Simulation summary

Y₃PbC (Pm-3m)
functional: r2SCAN
density of states within about 0.2 eV of the Fermi level: 0.435 states/eV per atom